Simulation summary

ZrCo2H4 (I4_1/a, #88) by PBEsol (remark: doubtful: it includes the strain energy of another functional's geometry) => ΔHf -0.35 eV per atom